indium gallium zinc oxide (P2/m), Sn–vacancy defect pair (Sn_{Ga}–Va_{Zn}), Ga and Zn ordered in rows, charge 0, spin 1/2, about C1 symmetry, nucleus: Zn with 4 O at 1.96 to 2.01 Å, 4.4 Å from the atom with the most spin
functional: hybrid DFT (HSE06)
remark: this charge is never the stable one
quadrupole coupling eQVzz/h of ⁶⁷Zn: 6.08 MHz
field-gradient asymmetry η: 0.32
net spin on the atom (in its Voronoi cell): 0.002 electrons
net s spin on the atom (in its PAW sphere): -0.001 electrons
net d spin on the atom (in its PAW sphere): 0.002 electrons

SiOCH, modeled as methylated amorphous SiO2 with 2.8 Si-CH3 and 1.4 OH per nm², reaction OH* + OctPO3H2 → C8H18O3P* + H2O (OctPO3H2 = octylphosphonic acid), at a gas pressure of 10 Pa, in a 2.90 nm² simulation cell
functional: transition-state theory on optB88-vdW//r²SCAN+rVV10
remark: r2SCAN+rVV10 missed its lab check on sticking probabilities; one patch of a glass that a learned potential made; the slab may have a lower form
Arrhenius activation energy of the reaction from the adsorbed state (250 °C): 0.85 eV
log10 of the rate constant of the reaction from the adsorbed state in s⁻¹ (250 °C): 3.4
log10 of the reverse rate constant in s⁻¹ (250 °C): 7.8
log10 of the reaction probability per collision (250 °C): -1.6